| formula | system | functional | remark | calculated gap of the thin slab with its surface states (at the transition state) [eV] |
|---|---|---|---|---|
| (101)-oriented alpha-cristobalite SiO$_{2}$ with a silanol number of 4.9 OH/nm2 (all single silanols) | reaction O-Ta(NMe2)4* + N2H4 → O-Ta(NMe2)3(NHNH2)* + HNMe2 (co-reactant's ligand exchange; following O-H* + Ta(NMe2)5 → O-Ta(NMe2)4* + HNMe2; the grafted Ta is bonded to one O of the surface), 1.63 nm² surface cell | HSE06-D3(BJ)//r²SCAN+rVV10 | the saddle covers only a later part of the step | 4.42 |